Simulation summary

Formula	Space group	Case	Method	Remark	Result
low-cristobalite SiO2(101) (single-silanol coverage: 4.9 nm⁻²)	-	band of the S-H stretch of SH bonded to Hf (one mode per cell) at the reacting site after the step O-HfI3* + H2S → O-HfI2(SH)* + HI (earlier: HfI4 binds at O-H and loses I as HI), 1.6 nm² cell	r2SCAN+rVV10	such values missed their lab check in r2SCAN+rVV10; the product may have lower forms	harmonic wavenumber 2652 cm-1; anharmonic wavenumber (Morse estimate) 2544 cm-1; harmonic wavenumber with D in place of H 1903 cm-1
gas-phase reaction Ru(C2H5)Cp(CO)2 + Si(OH)(OSiH3)3 → Ru(C2H5)(OH)(CO)2 + Si(OSiH3)3(cyclo[CHCHCHCHCH])	-	second reactant: a molecular model of a lone silanol; surface modeled: silica	r2SCAN-D4//ωB97X-D3(BJ)	not checked against measurements; another of the model's groups binds in the highest saddle, which may lie too low	transition-state enthalpy at 298 K (relative to the separated reactants, singlet path, step 2 of 2) 161.8 kJ/mol
a-In–Ga–Zn–O with cation ratio In:Ga:Zn = 4:1:1	-	O atom (bonded to 3 In and 1 Zn; 3.57 Å from the defect) at an O vacancy holding one H (charge +1; as H on metal; the missing O was bonded to 2 In and 1 Ga; nearest metals Ga at 1.7 Å, In at 2.4 Å, In at 2.6 Å, In at 3.3 Å and In at 3.6 Å)	LAK on r2SCAN geometries	such values missed their lab check; a learned potential made the glass	quadrupole coupling C_Q of ¹⁷O -0.75 MHz
a-HfO2 on a-Al2O3	-	O atom (bonded to 1 H at 0.98 Å and 2 Hf at 2.17 to 2.26 Å; bonded to the added H; 2.1 Å into the amorphous HfO2 from the interface) at interstitial H (charge +1; 1.9 Å into the amorphous HfO2 from the interface) in a stack	HSE06 ΔSCF	atoms' shifts narrowly missed their lab check; one small model of the interface; includes a wider rearrangement of the stack	core-level O 1s binding-energy shift (relative to the same atom without the defect) 1.69 eV
a-In–Ga–Zn–O with cation ratio In:Ga:Zn = 1:4:1	-	O atom (neighbours Ga at 1.81 Å (which has 4 O), Ga at 1.86 Å (5 O), In at 2.38 Å (6 O)), defect-free, quenched sample 8, 1 eV broadening, energy scale calibrated to ZnO's measured peak	LAK with a full core hole on r2SCAN geometries	not checked against measurements; a learned potential made the glass	peak cross-section of the O K-edge absorption (the only peak) 1.26 Mb
BH2N(C(CH3)(NCH3))(CH3) adsorbed at the (111) facet of Ni	-	-	detailed balance with unit sticking on r2SCAN+rVV10//rev-vdW-DF2	the same calculation in rev-vdW-DF2 missed its lab check on binding energies; a lower, chelated state may have been missed	log10 of the desorption rate constant in s⁻¹ (400 °C) -1.5
reaction Ru(Me-amd)2(CO)2* → Ru(CH3NC(CH3)NCH2)(Me-amd)(CO)2* + H* on Ru(10-15) precovered with 5.9 NH per nm²	-	1.69 nm² cell, Me-amd: N,N'-dimethylacetamidinate	harmonic transition-state theory on r2SCAN+rVV10//rev-vdW-DF2	the same calculation in rev-vdW-DF2 missed its lab check on clean surfaces' barriers; the layer rearranges into a higher form than its reference, and a lower one may exist; the search may have missed a lower arrangement of the layer; may be too fast, as any rise to the separated fragments isn't counted	log10 of the forward rate constant in s⁻¹ (200 °C) 6.1; log10 of the forward rate constant in s⁻¹ (300 °C) 7.4; log10 of the forward rate constant in s⁻¹ (400 °C) 8.4; log10 of the reaction probability per collision from the gas (300 °C, if the layer doesn't block it) 0.0
free-standing (100) slab of tetragonal (P42/nmc) Hf0.5Zr0.5O2 with 8 cation layers	-	indexed on a 3.6 × 3.6 × 5.2 Å cell, Hf and Zr in alternate planes, with 3 HCl taken up on each face per 37 Å² cell	r2SCAN on r2SCAN+rVV10 geometries	not checked against measurements	surface energy (mean of both faces, relative to the crystal and free HCl at 0 K) -0.34 J/m2; energy relative to the bulk monoclinic (P21/c) phase and free HCl at 0 K 15.9 meV per cation; energy of the crystal that it was cut from relative to the bulk monoclinic (P21/c) phase 113.7 meV per cation
Sb-substituted Si3Ge (P-4m2, 0.521% of Si atoms replaced, dopant density 1.9×10²⁰ cm⁻³)	-	ordered alloy, periodic array of neutral dopants, site beside 2 Si and 2 Ge, at the undoped r2SCAN lattice, site symmetry mm2, no spin-orbit coupling	r²SCAN	not checked against measurements; another form is close in energy, and other methods may prefer it	shift of the valence band edge on doping (aligned at the host's cores) -0.009 eV; spectral weight kept by the valence band edge 99 %; share of the valence band edge on Sb 0.5 %; shift of the conduction band edge on doping (aligned at the host's cores) -0.022 eV; spectral weight kept by the conduction band edge 100 %; share of the conduction band edge on Sb 1.1 %
gas-phase reaction Sc(N(CH3)2)3 + Si2H6 → ScH(N(CH3)2)2 + CH3N(CH3)SiH2SiH3	-	-	transition-state theory with Eckart tunneling on r2SCAN-D4//ωB97X-D3(BJ)	not checked against measurements; overstated, as the saddle lies below the reactants	log10 of the rate constant in cm³ molecule⁻¹ s⁻¹ (100 °C, high-pressure limit) -17.3; log10 of the rate constant in cm³ molecule⁻¹ s⁻¹ (200 °C, high-pressure limit) -15.2; log10 of the rate constant in cm³ molecule⁻¹ s⁻¹ (300 °C, high-pressure limit) -14.0; log10 of the rate constant in cm³ molecule⁻¹ s⁻¹ (400 °C, high-pressure limit) -13.3
C substituting for O, with H added, near the a-HfO2/a-InGa3Zn2O8 interface	-	6.8 Å into the amorphous InGa3Zn2O8 from interface 2	HSE	one site in one model; this method missed its lab check	isotropic C-13 hyperfine coupling of the atom with the most spin (charge state +2) 24.3 MHz
added chlorine atom in amorphous Ti37Al27C36	-	mean over cells, most stable site half filled in equilibrium with ideal Cl2 gas	RPBE on rescaled r2SCAN geometries	not checked against measurements; a site's energy may be too low, if the glass itself settled; a most stable site has a host atom moved to another place, and a lower one may have been missed; the glass itself settled at a site, which makes this unsure; a learned potential made the glass	log10 of the gas pressure in bar (25 °C) -2.5; log10 of the gas pressure in bar (100 °C) -0.2; log10 of the gas pressure in bar (400 °C) 3.8
amorphous-phase ZnSnO3	-	reaction Zn-O + H2 → Zn-H + H-O of one molecule with one Zn-O bond, at one 2.06 Å bond picked as typical, with the attacked Zn bonded to 5 O, and the leaving O to 2 Sn and 2 Zn at angles of 104°, 109° and 110° to the bond, in the product	r2SCAN+rVV10	a learned potential made the glass; reducing the cations instead may be far more favourable; the attacked bond doesn't fully break	Bader charge of the attacked Zn 1.25 e; Bader charge of the leaving O -1.29 e; Bader charge of the molecule's attacking H -0.32 e; Bader charge of the transferred H 0.64 e
GaAs	-	Nb replacing Ga (NbGa), net spin 1 μB at charge +1 and 2 μB at charge 0	HSE	such values missed their lab check	relaxation energy (charge +1, from the geometry of charge 0) 0.10 eV; Huang Rhys factor (charge +1, from the geometry of charge 0) 4.9; effective phonon energy (charge +1, along the +1/0 configuration coordinate) 20 meV; relaxation energy (charge 0, from the geometry of charge +1) 0.11 eV; Huang Rhys factor (charge 0, from the geometry of charge +1) 4.9; effective phonon energy (charge 0, along the +1/0 configuration coordinate) 21 meV
Rh(acac)2(ad) + H(ad) → Rh(acac)(ad) + acacH(ad) on the (100) face of rhodium	-	Hacac: acetylacetone (enol), acac: acetylacetonate	optB88-vdW//rev-vdW-DF2	the same calculation in rev-vdW-DF2 missed its lab check; the saddle is only one stage's, and another may be higher; DFT didn't follow the whole path	activation barrier from the separately adsorbed reactants 1.14 eV
Al2O3(1-102) (α phase, clean surface)	-	ordered monolayer of the thiol C10H5F17S (R-SH → RS* + H*, R = 1H,1H,2H,2H-perfluorodecyl, H* on a surface anion), 2.74 molecules per nm², 2 per cell	rev-vdW-DF2	this kind of calculation missed its lab check; such tilts were far too large	mean tilt of the tails from the surface normal 48 degrees
rupture of the Si–N linkage of Si(OH)F2-NHSiH3, a molecular model of silicon nitride, by F⁻ together with NH4⁺ in aqueous medium	-	3 further explicit waters, etchant at 1 mol/L, its parts already together, associative path	ωB97M-V/C-PCM//B3LYP-D4	this method missed its lab check	Gibbs energy of the fourth transition state relative to the separated reactants (Si-N breaks, 25 °C) 18.5 kJ/mol; Gibbs energy of the product complex relative to the separated reactants (25 °C) -36.2 kJ/mol
bilayer of GaSe-type GaInS2 (S-Ga-In-S from the bottom) on SnS2 sliding from AbC AccA to AbC BaaB stacking	-	sites lettered from the bottom, anions in capitals, strained to a common lattice	optB86b-vdW	not checked against measurements	lattice constant 3.696 Å; change in the electrostatic potential step (vacuum above minus below) -63.0 mV; switchable 2D polarization (half the magnitude of the change in the vertical dipole per area) 0.279 pC/m; peak interlayer shear stress (out of AbC AccA stacking) 334 MPa
zb-AlN:Mg,Sn with Mg on 16.7% and Sn on 16.7% of cation sites	-	stress-free, one quasi-random Al32Mg8Sn8N48 cell	r2SCAN+rVV10	-	effective coordination number of N 3.8; mean bond length of N 1.940 Å
aqueous Si-F bond hydrolysis in the halogen-etched Si model cluster Si(SiH3)3-F	-	1 further explicit water, in pure water, direct path with no adduct	ωB97M-V/SMD//B3LYP-D4	this method missed its lab check	Gibbs energy of the reactant complex relative to the separated reactants (25 °C) 15.1 kJ/mol; Gibbs energy of the transition state relative to the separated reactants (Si-O forms, Si-F breaks and 2 H transfers, 25 °C) 98.9 kJ/mol; Gibbs energy of the product complex relative to the separated reactants (25 °C) 33.2 kJ/mol
a-In–Ga–Zn–O with cation ratio In:Ga:Zn = 2:1:2	-	In atom (neighbours O at 2.06, 2.08, 2.10, 2.15 and 2.26 Å; nearest metal Zn at 3.05 Å; 2.67 Å from the defect) at interstitial H (charge +1; as a hydroxyl; nearest metals Zn at 2.5 Å, In at 2.6 Å, In at 2.7 Å, Zn at 2.9 Å and In at 3.1 Å)	LAK on r2SCAN geometries	such values missed their lab check, which had only other elements; a learned potential made the glass	quadrupole coupling C_Q of ¹¹⁵In 183 MHz; field-gradient asymmetry η 0.77
surface reaction WO2F2_ad → WO2F_ad + F_ad on Si-terminated WSi2(112) (tetragonal phase) in the presence of 4.8 coadsorbed O per nm²	-	1.24 nm² cell	harmonic transition-state theory on rev-vdW-DF2	this method missed its lab check on clean surfaces' barriers; the surface itself rearranges; the barrier may be too high, as the path starts above the reactants' lowest state; the saddle has no imaginary mode on a rigid slab	log10 of the forward rate constant in s⁻¹ (200 °C) 8.3; log10 of the forward rate constant in s⁻¹ (300 °C) 9.1; log10 of the forward rate constant in s⁻¹ (400 °C) 9.6; log10 of the backward rate constant in s⁻¹ (300 °C, per site at unit coverages) 4.6
a-In–Ga–Zn–O with cation ratio In:Ga:Zn = 2:3:1	-	H atom (neighbours Ga at 1.53 Å (which has 3 O); nearest O at 2.33 and 2.36 Å) at an O vacancy holding one H (charge 0; as H on metal; the missing O was bonded to 2 In and 2 Ga; nearest metals Ga at 2.0 Å, In at 2.1 Å, Ga at 2.2 Å, In at 2.2 Å and Zn at 3.4 Å)	r²SCAN	not checked against measurements; a learned potential made the glass; it may ionize in a larger cell; this form is never the stable one in HSE06	isotropic ¹H hyperfine coupling 65.6 MHz; principal ¹H hyperfine value (smallest in size) 62.8 MHz; principal ¹H hyperfine value (middle in size) 64.7 MHz; principal ¹H hyperfine value (largest in size) 69.4 MHz
a shorted capacitor of polar (Pca21) Hf0.5Zr0.5O2 (111) between Rh(111) electrodes	-	6 cation planes thick, ordered alloy, fcc Rh strained to fit the film, abrupt single-domain model, polarization counted from cubic fluorite, with 1/2 O added and 1/2 H added for each outermost cation at its top interface, polarized toward the top interface, at the interface that the polarization points toward	r2SCAN+rVV10	not checked against measurements	areal density of contacts from the film's Hf to the electrode's Rh 13.3 per nm²; shortest length of contacts from the film's Hf to the electrode's Rh 3.21 Å; mean length of contacts from the film's Hf to the electrode's Rh 3.53 Å; areal density of contacts from the film's Zr to the electrode's Rh 11.0 per nm²; shortest length of contacts from the film's Zr to the electrode's Rh 3.28 Å; mean length of contacts from the film's Zr to the electrode's Rh 3.54 Å
cubic Y2O3	-	H–Ge complex (H_i–Ge_Y), charge -1, spin 1/2, on the Y site with 6 O at a mean 2.28 Å, about C1 symmetry, nucleus: O with 1 H at 0.99 Å and 3 Y at 2.28 to 2.38 Å, 3.23 Å from the atom with the most spin	r2SCAN on HSE06 geometries	this charge is never the stable one; in a test radical the isotropic part was over 25% off the all-electron value	isotropic ¹⁷O hyperfine coupling a -40.0 MHz; axial ¹⁷O hyperfine coupling b (A∥ = a + 2b) -6.76 MHz
Si(111), with one H on each top Si atom	-	etch step (*Si)SiI3 + HI(g) → *SiH + SiI4(g) (HI breaking the last Si-Si back bond; once the site has reacted with 2 HI), 1.15 nm² cell	HSE06-D3(BJ)//r2SCAN+rVV10 with a ωB97M-V cluster correction	r2SCAN+rVV10 missed its lab check on barriers; a lower path may exist; other bonds change too	activation barrier (from the adsorbed state) 1.92 eV; transition-state energy (relative to the separated reactants) 1.63 eV; overall barrier (largest rise from any state to a later one, desorption included) 1.92 eV
a-SiO2 on a-InGaZnO4	-	added N atom (bonded to 1 Si at 1.74 Å, 1 Ga at 1.94 Å, 1 Zn at 2.00 Å and 1 In at 2.17 Å; at the interface) at an O vacancy with added N (charge -1; at the interface) in a stack	r2SCAN ΔSCF on HSE06 geometries	atoms' shifts narrowly missed their lab check; one small model of the interface; includes a wider rearrangement of the stack	core-level N 1s binding energy (from the valence band maximum of amorphous InGaZnO4, calibrated to one measured line) 395.04 eV
formation of [Cu(C6H5N3)2(H2O)4]²⁺ from [Cu(C6H5N3)(H2O)5]²⁺ and C6H5N3 in aqueous solution with release of H2O	-	ligand, in any protonation state: benzotriazole	LC-ωPBE-D3(BJ)/SMD//B3LYP-D4 with no outer waters	the same calculation in ωB97M-V/SMD missed its lab check; the method's mean absolute error on like measurements is 10.4 log units; a structure keeps a stray imaginary mode	log10 of the binding constant at 25 °C 3.9
a-In–Ga–Zn–O with cation ratio In:Ga:Zn = 10:1:1	-	In atom (with a share of the trapped electrons; neighbours O at 2.05, 2.21, 2.36 and 2.43 Å; nearest metal Ga at 2.70 Å; 1.79 Å from the defect) at an O vacancy holding one H (charge -1; as H on metal; the missing O was bonded to 3 In and 1 Ga; nearest metals In at 1.8 Å, Ga at 1.9 Å, In at 2.4 Å, In at 2.8 Å and In at 3.4 Å)	r²SCAN	a learned potential made the glass; it may ionize in a larger cell; metals trap two of the electrons, and in HSE06 such forms are almost never as stable as charge +1	gain of s electrons in the atom's sphere (relative to the same atom without the defect) 0.10
HfSiO4	I41/amd	Ge replacing Hf (GeHf), net spin 0 μB at charge 0 and 1 μB at charge -1	HSE	one charge is never the lowest (negative U); such values missed their lab check	relaxation energy (charge 0, from the geometry of charge -1) 1.48 eV; Huang Rhys factor (charge 0, from the geometry of charge -1) 37; effective phonon energy (charge 0, along the 0/-1 configuration coordinate) 35 meV; relaxation energy (charge -1, from the geometry of charge 0) 1.76 eV; Huang Rhys factor (charge -1, from the geometry of charge 0) 45; effective phonon energy (charge -1, along the 0/-1 configuration coordinate) 35 meV
IrSi	Pnma	MnP-type structure, axes b < a < c, in shear on (100) along [010], other stresses relaxed	r²SCAN	-	distance between the Ir-Si neighbours that the load stretches most (at 14% shear strain) 2.924 Å; distance between the Ir-Si neighbours that the load stretches most (at 17.5% shear strain) 3.055 Å
single Co adatom on Mo(110) with Zr in a quarter of its top layer	-	-	GGA-PBEsol	the same calculation in r2SCAN+rVV10 missed its lab check on metal adatoms; functionals disagree on its spin; the added element's arrangement is assumed	adsorption energy from the free atom (negative if bound) -5.308 eV